Computed values

formula & symmetry & functional & result \\
\hline
Hf$_{2}$WAu & P4/mmm & DFT (r2SCAN) & V$_{zz}$(Hf) 6.11 ×10²¹ V/m²; η$_{Q}$(Hf) 0.00; magnitude of the Hf quadrupole coupling constant 498 MHz; position of the highest-frequency peak in the hafnium NQR spectrum 107 MHz; V$_{zz}$(W) 28.7 ×10²¹ V/m²; η$_{Q}$(W) 0.00 \\
TlYVCl6 & P-31c & r²SCAN+U+rVV10 & V$_{zz}$(Tl) -4.12 ×10²¹ V/m²; η$_{Q}$(Tl) 0.00; V$_{zz}$(Y) 1.20 ×10²¹ V/m²; η$_{Q}$(Y) 0.00; V$_{zz}$(V) -0.128 ×10²¹ V/m²; η$_{Q}$(V) 0.00 \\
Cs2TeAt6 & Fm-3m & r²SCAN+rVV10 & V$_{zz}$(Cs) 0.00 ×10²¹ V/m²; V$_{zz}$(Te) 0.00 ×10²¹ V/m²; V$_{zz}$(At) 138 ×10²¹ V/m²; η$_{Q}$(At) 0.00 \\
Ba$_{2}$Sr$_{2}$Bi$_{2}$Se & I4/mmm & r²SCAN+rVV10 & V$_{zz}$(Ba) -11.0 ×10²¹ V/m²; η$_{Q}$(Ba) 0.00; magnitude of the Ba quadrupole coupling constant 63.0 MHz; position of the highest-frequency peak in the barium NQR spectrum 31.5 MHz; V$_{zz}$(Sr) -11.0 ×10²¹ V/m²; η$_{Q}$(Sr) 0.20 \\
SrAg2SnGe & I4mm & DFT (r2SCAN) & V$_{zz}$(Sr) 1.46 ×10²¹ V/m²; η$_{Q}$(Sr) 0.00; magnitude of the Sr quadrupole coupling constant 10.8 MHz; position of the highest-frequency peak in the strontium NQR spectrum 1.79 MHz; V$_{zz}$(Ag) 2.26 ×10²¹ V/m²; η$_{Q}$(Ag) 0.29 \\
Cs$_{2}$OsCl$_{6}$ & I4/mmm & r²SCAN+rVV10 & V$_{zz}$(Cs) -1.51 ×10²¹ V/m²; η$_{Q}$(Cs) 0.48; magnitude of the Cs quadrupole coupling constant 0.125 MHz; position of the highest-frequency peak in the cesium NQR spectrum 0.026 MHz \\
YHfPt4Ga2 & P-6m2 & DFT (r2SCAN) & V$_{zz}$(Y) -5.34 ×10²¹ V/m²; η$_{Q}$(Y) 0.00; V$_{zz}$(Hf) -11.7 ×10²¹ V/m²; η$_{Q}$(Hf) 0.00; magnitude of the Hf quadrupole coupling constant 951 MHz; position of the highest-frequency peak in the hafnium NQR spectrum 204 MHz \\
AcCuSbH & P3m1 & DFT (r2SCAN) & V$_{zz}$(Sb) -7.91 ×10²¹ V/m²; η$_{Q}$(Sb) 0.00; magnitude of the Sb quadrupole coupling constant 104 MHz; position of the highest-frequency peak in the antimony NQR spectrum 31.2 MHz; V$_{zz}$(H) 0.26 ×10²¹ V/m²; η$_{Q}$(H) 0.00 \\